formula & space group & case & theory & surface formation energy [J/m^2] \\
\hline
Mg2ZnO3 (magnesium zinc oxide) & Cmc2_1, #36 & (100) slab, t_film = 4.9 Å & DFT (PBEsol) & 1.46 \\